Simulation summary

Crystal & Symmetry & System & Method & Remark & Result \\
\hline
monoclinic K$_{4}$TiVF$_{10}$ & C2/m, #12 & - & N12 & - & maximum local spin moment 2.074 Bohr magnetons \\
trigonal CoAu$_{2}$AgIn & P3m1, #156 & - & MACE-MPA-0 (machine-learned potential) & - & elastic stiffness c44 25.89 GPa; ν$_{H}$ 0.400; polycrystalline P-wave velocity 3.151 km s⁻¹; polycrystalline shear wave velocity 1.288 km s⁻¹; Debye temperature from elastic wave velocities 162.3 K \\
rhombohedral CaMgO$_{4}$ & R$\bar{3}$, #148 & P$\bar{1}$ chemical order, 50% hetero-pairs & HSE06+BSE & - & binding energy E$_{b}$ of the lowest-energy direct exciton 2.366 eV; optical gap (lowest bright exciton) 3.271 eV; refractive index at λ = 589 nm from the Bethe–Salpeter equation 1.767 \\
monoclinic Sr$_{6}$AsP$_{2}$At$_{3}$ & C2/m, #12 & uniaxial strain ∥ [100]: -1% & GGA-PBEsol & doubtful & m$_{e}$* 0.41 m₀ \\
monoclinic BeAs$_{2}$ & C2/c, #15 & -1.6% isotropic strain within the (001) plane & TPSSh & - & calculated E$_{g}$ 0.85 eV \\
tetragonal AgInAl$_{2}$Te$_{4}$ & I$\bar{4}$, #82 & - & HSE & doubtful: it includes the strain energy of another functional's geometry & heat of formation -0.35 eV atom⁻¹ \\
InGaAl8As4P6 & Pm & - & HSE & - & calculated minimum direct band gap 2.075 eV \\
MnRh2WO8 & Cmmm & -1.2% biaxial strain in the (100) plane & HSE & - & magnetic moment per atom 0.26 μB per atom \\
tetragonal YFe$_{2}$Ge$_{2}$ & I4/mmm, #139 & - & r2SCAN+rVV10 & - & density of states N(E) averaged over approximately E$_{F}$ ± 0.2 eV 0.337 states/eV per atom; spin polarisation near the Fermi level -7.96 %; maximum local spin moment 2.777 Bohr magnetons \\
AuScTe2 & I-42d & - & r²SCAN & - & heat of formation -0.71 eV atom⁻¹ \\
Sc2Hf3Fe & P63/mmc & - & r²SCAN & - & bulk modulus 91 GPa \\
monoclinic Pb$_{6}$Cd$_{4}$Se$_{4}$TeS$_{5}$ & Pm, #6 & - & GGA-PBEsol & - & volume per atom 25.0 Å³/atom \\
antifluorite dimagnesium carbide & - & uniaxial strain ∥ [111]: -2% & M06-HF & - & calculated E$_{g}$ 5.28 eV \\
orthorhombic K$_{2}$CoTe$_{2}$ & Ibam, #72 & spin polarization neglected & GGA-PBEsol & doubtful: the average over energy may be far from the value at the Fermi level itself, and can even change the other way & density of states N(E) averaged over approximately E$_{F}$ ± 0.4 eV 1.046 states/eV per atom \\
monoclinic Mg$_{2}$Ni$_{2}$Si$_{3}$ & C2/m, #12 & - & TM & - & calculated E$_{g}$ 0.00 eV \\
orthorhombic La$_{4}$CoBiSb & Amm2, #38 & - & r²SCAN & - & volume per atom 30.4 Å³/atom \\
Pd7In & I4/mmm & -3% uniaxial strain along [001] & GGA-PBEsol & - & volume per atom 15.0 Å³/atom \\
monoclinic Ge$_{4}$SSe$_{3}$ & Pm, #6 & +2% [010] uniaxial strain, lateral dimensions fixed & GW (G0W0@PBE) & - & calculated minimum direct band gap 1.519 eV \\
Cs2K4I5Br & Amm2 & - & r²SCAN & - & volume per atom 49.0 Å³/atom \\
trigonal Hf$_{2}$Sn$_{3}$Te$_{10}$ & P$\bar{3}$m1, #164 & +1% isotropic strain within the (0001) plane & HSE06+D3(BJ) & - & density of states N(E) averaged over approximately E$_{F}$ ± 0.4 eV 0.197 states/eV per atom \\
Cd5Be2Se2Te5 & R3m & - & SevenNet-l3i5+D3(BJ) (machine-learned potential) & - & lowest Γ-point phonon frequency excluding acoustic modes (imaginary reported as negative) 13.84 cm^-1 \\
Ag2HgSnS2Se2 & P1 & P1 order with 50% unlike pairs & r²SCAN & - & heat of formation -0.25 eV atom⁻¹ \\
trigonal Co$_{2}$In$_{3}$ & P$\bar{3}$m1, #164 & - & r²SCAN & - & magnetic moment per atom 0.43 μB per atom \\
NbMo8 & I4/mmm & +0.5% biaxial strain in the (001) plane & r²SCAN & - & strain along the (001) plane normal -0.325 % \\
rhombohedral CuFe$_{2}$IO$_{6}$ & R3, #146 & - & CHGNet 0.3.0 (machine-learned potential) & not the ground state & volume per atom 11.6 Å³/atom \\
BeZnGe2N4 & I-4 & - & HSE & - & unit-cell edge length a 6.151 Å; b-axis lattice constant 8.637 Å; c 4.350 Å; theoretical density 5.603 g/cm3; mean nearest-neighbor separation 1.843 Å \\
SrPdP6 & C2/m & - & HSE & - & calculated E$_{g}$ 0.53 eV \\
rhombohedral SrCaLa$_{2}$CoTe$_{2}$O$_{12}$ & R3, #146 & - & HSE & - & theoretical density 6.179 g/cm3; mean nearest-neighbor separation 2.041 Å; unit-cell edge length a 5.627 Å; c 26.80 Å; mean distance d$_{avg}$ of the 12 nearest atoms from the Ca site 2.936 Å \\
CrRu6Sn & P4/mmm & - & GGA-PBEsol & - & heat of formation 0.14 eV atom⁻¹ \\
tetragonal K$_{2}$BaTa$_{2}$O$_{7}$ & I4/mmm, #139 & - & r²SCAN & - & calculated minimum direct band gap 2.926 eV \\
Ga4Se3S & P63mc & +2.4% uniaxial strain along [1-100] & r2SCAN+D3(BJ) & - & volume per atom 24.0 Å³/atom \\
orthorhombic Pb$_{2}$ZnS$_{2}$Se & Cmc2$_{1}$, #36 & - & HSE & - & calculated E$_{g}$ 1.60 eV \\